Computed values

Task: estimate the rev-vdW-DF2 result for C2H2 adsorbed on Mo(110).
Answer: nearest-neighbour C_ads–Mo_surf distance 2.16 Å, C–H bond length in the adsorbate 1.10 Å and carbon–carbon bond length in the adsorbate 1.43 Å